First-principles data

According to HISS, interstitial H near the GeO2/Ge(111) interface (1.5 Å inside a-GeO2 from interface 1, O coordination number 1 (q = +1) and 1 (q = -1)) (remark: one site in one model; shallow levels aren't counted; the H stays a proton, with its electrons on the stack's own atoms) has a stable charge state at the Ge VBM of 1 e and a stable charge state with the Fermi level at the conduction band minimum of Ge of -1 e.